Computed values

formula  case  theory  remark  quadrupole coupling C_Q of ⁶⁷Zn [MHz]
InGaZnO$_{4}$ (amorphous, quench rate = 270 K/ps)  Zn atom (bonded to 4 O at 1.93 to 2.04 Å), defect-free, quenched sample 2  r²SCAN with semicore states  such values missed their lab check; a learned potential made the glass  -23.1